First-principles data

| Crystal | Functional | Conduction band step from MoS2 to LaOBr [eV] |
|---|---|---|
| LaOBr on MoS2 | r²SCAN+rVV10 with HSE06 band edges | 1.80 |